1. AsB₂P (P-4m2), under 16 GPa: DFT-PBEsol (remark: doubtful) static k value 9.9